Computed values

compound & case & method & remark & result \\
\hline
Al2O3 (amorphous, bare surface) & C atom (in C2H5Zn; bonded to 3 H and C) of reacted ZnEt2 (split into C2H5Zn (on O) and C2H5 (on Al)), coverage 0.90 per nm² & r2SCAN ΔSCF on r2SCAN+rVV10 geometries & not checked against measurements; one small patch, and a learned potential made the glass; other products may be lower & core-level C 1s binding-energy shift (relative to C bonded to 3 H and C in gaseous ZnEt2) -0.24 eV; initial-state part of the C 1s shift (relative to C bonded to 3 H and C in gaseous ZnEt2) 0.59 eV; final-state (screening) part of the C 1s shift (relative to C bonded to 3 H and C in gaseous ZnEt2) -0.83 eV \\
bare Mo(110) & C atom (bonded to 3 H and C; one of 3 alike) of intact adsorbed tBuNH2, coverage 0.89 per nm² & RPBE ΔSCF on r2SCAN+rVV10 geometries & not checked against measurements & core-level C 1s binding-energy shift (relative to C bonded to 3 H and C in gaseous tBuNH2, after adding the adsorbate-free surface's work function) -0.94 eV \\
clean m-HfO2(-111) & C atom (in C2H6N; bonded to 3 H and N; one of 2 alike) of the adsorbed product of the step Ta(NMe2)5 → Ta(NMe2)4* + NMe2*, coverage 0.76 per nm² & r2SCAN ΔSCF on r2SCAN+rVV10 geometries & not checked against measurements; the product may have lower forms & core-level C 1s binding-energy shift (relative to C bonded to 3 H and N in gaseous Ta(NMe2)5) -0.59 eV; initial-state part of the C 1s shift (relative to C bonded to 3 H and N in gaseous Ta(NMe2)5) 0.36 eV; final-state (screening) part of the C 1s shift (relative to C bonded to 3 H and N in gaseous Ta(NMe2)5) -0.95 eV \\
bare wurtzite ZnO(10-10) & C atom (in C4H12HfN2; bonded to 3 H and N; C-N 1.46 Å) of the adsorbed product of the step Hf(NMe2)3* → Hf(NMe2)2* + NMe2* (earlier: Hf(NMe2)4 dissociates at its bond to NMe2), coverage 0.75 per nm² & PBEsol ΔSCF on r2SCAN+rVV10 geometries & not checked against measurements; bonds had lengthened beforehand, which the equation doesn't show; the product may have lower forms & core-level C 1s binding-energy shift (relative to C bonded to 3 H and N in gaseous Hf(NMe2)4, a mean over 8 such atoms) 0.15 eV \\
a-SiO2 functionalized with OH at 4.1 groups/nm² & C atom (in C12H14Hf; bonded to 3 H and C; one of 2 alike) of the adsorbed product of the step O-H* + O-Hf(MeCp)2(OMe)* → (O)2Hf(MeCp)2* + MeOH (earlier: Hf(MeCp)2Me(OMe) binds at O-H and loses Me as CH4), coverage 0.69 per nm² & HSE06 ΔSCF on r2SCAN+rVV10 geometries & not checked against measurements; one small patch, and a learned potential made the glass; the surface is metastable, as it has a lower form; the product may have lower forms & core-level C 1s binding-energy shift (relative to C bonded to 3 H and C in gaseous Hf(MeCp)2Me(OMe)) 0.20 eV \\
clean MgO(100) slab & C atom (in C5H7O2; bonded to 3 H and C; one of 2 alike) of reacted acetylacetone (enol) (split into C5H7O2 (on Mg) and H (on O)), coverage 0.71 per nm² & r2SCAN ΔSCF on r2SCAN+rVV10 geometries & not checked against measurements; other products may be lower & core-level C 1s binding-energy shift (relative to C bonded to 3 H and C in gaseous Hacac, a mean over 2 such atoms) -1.52 eV; initial-state part of the C 1s shift (relative to C bonded to 3 H and C in gaseous Hacac, a mean over 2 such atoms) -0.62 eV; final-state (screening) part of the C 1s shift (relative to C bonded to 3 H and C in gaseous Hacac, a mean over 2 such atoms) -0.90 eV \\
bare monoclinic ZrO2(-111) & C atom (in C3H5O2; bonded to 2 H and 2 C) of reacted EtCOOH (split into C3H5O2 (on Zr) and H (on O)), coverage 0.75 per nm² & HSE06 ΔSCF on r2SCAN+rVV10 geometries & not checked against measurements; other products may be lower & core-level C 1s binding-energy shift (relative to C bonded to 2 H and 2 C in gaseous EtCOOH) -1.07 eV \\
2H-AlN & C(N)-Li(Al) pair, charge -1, atom: C with 3 Al at 1.93 Å and 1 Li at 2.49 Å, part of the defect & r2SCAN ΔSCF & such values missed their lab check; less sure, as charge may have moved towards the hole & core-level C 1s binding-energy shift (relative to C on N's site at charge -1) 2.24 eV; final-state (screening) part of the C 1s shift (relative to C on N's site at charge -1) -0.87 eV \\
(010)-oriented β-Ga2O3 with a hydroxylated surface (terminal OH: 5.8 × 10¹⁴ cm⁻², bridging OH: 5.8 × 10¹⁴ cm⁻²) & C atom (in C2H5Ga; bonded to 2 H, C and Ga) of the adsorbed product of the step O-H* + O-GaEt2* → (O)2GaEt* + C2H6 (earlier: GaEt3 binds at O-H and loses Et as C2H6), coverage 0.73 per nm² & PBEsol ΔSCF on r2SCAN+rVV10 geometries & not checked against measurements; the product may have lower forms & core-level C 1s binding-energy shift (relative to C bonded to 2 H, C and Ga in gaseous GaEt3) -0.93 eV \\
amorphous InGaZnO4 with 6.9 OH per nm² & C atom (in C2H6GaO; bonded to 2 H, C and Ga) of the adsorbed product of the step O-GaEt2* + H2O → O-GaEt(OH)* + C2H6 (earlier: GaEt3 binds at O-H and loses Et as C2H6), coverage 0.86 per nm² & HSE06 ΔSCF on r2SCAN+rVV10 geometries & not checked against measurements; one small patch, and a learned potential made the glass; the surface is metastable, as it has a lower form; the product may have lower forms & core-level C 1s binding-energy shift (relative to C bonded to 2 H, C and Ga in gaseous GaEt3) -0.66 eV \\
clean (111) surface of copper & C atom (bonded to 3 H and C; one of 6 alike) of intact adsorbed Mo(NtBu)2(NMe2)2, coverage 0.67 per nm² & RPBE ΔSCF on r2SCAN+rVV10 geometries & not checked against measurements; the hole is probably overscreened in this small cell; a charge-transfer final state, so the main line may lie higher & core-level C 1s binding-energy shift (relative to C bonded to 3 H and C in gaseous Mo(NtBu)2(NMe2)2, after adding the adsorbate-free surface's work function) 0.04 eV \\
adsorbate-free cubic-phase TaN(100) with structural distortion & C atom (bonded to 2 H, C and Ga, and to Ta of the surface) of intact adsorbed GaEt3, coverage 0.65 per nm² & PBEsol ΔSCF on r2SCAN+rVV10 geometries & not checked against measurements; the thin slab distorts; the surface is metastable, as it has a lower form; the slab is probably too thin, so it may be 0.4 eV off & core-level C 1s binding-energy shift (relative to C bonded to 2 H, C and Ga in gaseous GaEt3, after adding the adsorbate-free surface's work function) -1.54 eV \\
Ti3AlC(001)/monoclinic HfO2(001)/Ti3AlC(001) & C atom (bonded to 5 Ti at 2.00 to 2.11 Å; 2.0 Å from the defect's centre; 2.2 Å into the electrode from the electrode's other outer plane) at a Ti vacancy (4.1 Å into the electrode from the electrode's outer plane) in a stack & PBEsol ΔSCF on r2SCAN geometries & atoms' shifts narrowly missed their lab check; one small model of the interface; the stack's own moments are left out & core-level C 1s binding-energy shift (relative to the same atom without the defect) -0.37 eV; initial-state part of the C 1s shift (relative to the same atom without the defect) -0.23 eV; final-state (screening) part of the C 1s shift (relative to the same atom without the defect) -0.14 eV \\
bare β-Si3N4(0001) & C atom (bonded to O and Co, and to N of the surface; one of 2 alike) of intact adsorbed dicobalt hexacarbonyl tert-butylacetylene, coverage 0.67 per nm² & r2SCAN ΔSCF on r2SCAN+rVV10 geometries & not checked against measurements; the surface is metastable, as it has a lower form; partly dissociated, with a bond stretched by over 18%; at best metastable, as a reacted form is lower; a bond of the surface opens; less sure, as electrons probably drifted into a level that the hole pulls down & core-level C 1s binding-energy shift (relative to C bonded to O and Co in gaseous CCTBA, a mean over 6 such atoms) -1.10 eV; final-state (screening) part of the C 1s shift (relative to C bonded to O and Co in gaseous CCTBA, a mean over 6 such atoms) -1.92 eV \\
Ge(100)-(2×1) with one OH and one H coadsorbed on each dimer in a non-alternating arrangement along the row & C atom (in C6H18N3Ti; bonded to 3 H and N; one of 6 alike) of the adsorbed product of the step O-H* + Ti(NMe2)4 → O-Ti(NMe2)3* + HNMe2, coverage 0.78 per nm² & r2SCAN ΔSCF on r2SCAN+rVV10 geometries & not checked against measurements; the product may have lower forms & core-level C 1s binding-energy shift (relative to C bonded to 3 H and N in gaseous Ti(NMe2)4, a mean over 8 such atoms) -0.95 eV; initial-state part of the C 1s shift (relative to C bonded to 3 H and N in gaseous Ti(NMe2)4, a mean over 8 such atoms) 0.48 eV; final-state (screening) part of the C 1s shift (relative to C bonded to 3 H and N in gaseous Ti(NMe2)4, a mean over 8 such atoms) -1.43 eV \\
bare NiSi(010), in the setting Pnma, whose b is the shortest axis & C atom (bonded to 3 H and N; one of 6 alike) of intact adsorbed HfCp(NMe2)3, coverage 0.44 per nm² & RPBE ΔSCF on r2SCAN+rVV10 geometries & not checked against measurements; the thin slab distorts; the surface is metastable, as it has a lower form & core-level C 1s binding-energy shift (relative to C bonded to 3 H and N in gaseous HfCp(NMe2)3, after adding the adsorbate-free surface's work function) -0.36 eV \\